Computed values

amorphous InGaZnO4 of low density (5.24 g/cm³), O atom (neighbours Zn at 1.88 Å (which has 4 O), Zn at 1.93 Å (4 O), In at 2.01 Å (5 O); 2.99 Å from the defect) at an O vacancy holding one H (charge +1; as H on metal; the missing O was bonded to 2 In and 2 Zn; nearest metals In at 2.2 Å, Zn at 2.3 Å, Zn at 3.2 Å, In at 3.3 Å and Ga at 3.5 Å)
functional: HSE06 on r²SCAN geometries
remark: such values missed their lab check; a learned potential made the glass; includes a lasting rearrangement of the glass
¹⁷O quadrupolar coupling constant C_Q: 5.77 MHz
η (EFG): 0.45